Q: What does harmonic transition-state theory on rev-vdW-DF2 give for the reaction NH* → H* + N* on Rh(111) precovered with 4.0 C per nm² (1.01 nm² cell) (remark: this method missed its lab check on clean surfaces' barriers)?
A: The log10 of the backward rate constant in site⁻¹ s⁻¹ at 300 °C and unit coverages is 5.9.

Q: What does RPBE give for C_i at the asymmetric 22° GB (10 -9 -1 7)/(5 -11 6 7), hcp Ru (site ranked 42 of 101 from the most stable by a learned potential, 0.84 solute atoms per nm²) (remark: not checked against measurements; the solute changed the boundary's structure)?
A: The segregation energy vs. lowest-energy bulk site in Ru (E_seg < 0: bound) is -0.64 eV.